Calculated properties

Within r²SCAN, a (100) slab of Y₃Te₂ in Pnma, No. 62 is found to have a CH₄ adsorption energy ΔE_ads in the molecular state from r2SCAN of -0.21 eV.

Within r²SCAN, a (310) slab of SrCu₄Al₂ in I4/mcm, No. 140 is found to have a CH₄ adsorption energy ΔE_ads in the molecular state from r2SCAN of -0.19 eV.